1. β-mercurous molybdate, under uniaxial strain of +2.4% in the [001] direction: rev-vdW-DF2 (remark: doubtful) effective mass of electrons 1.32 m0
2. manganese zinc oxide MnZnO3 [R32], +1.5% isotropic strain within the (0001) plane: DFT-LDA (remark: doubtful) effective mass of electrons 3.08 m0
3. BeCd3S2Se2 [Cmm2]: GGA-PBEsol effective mass of electrons 0.14 m0
4. Hf3N2O3 [Cmcm], under uniaxial strain of -1.5% in the [100] direction: GGA-PBE effective mass of electrons 0.87 m0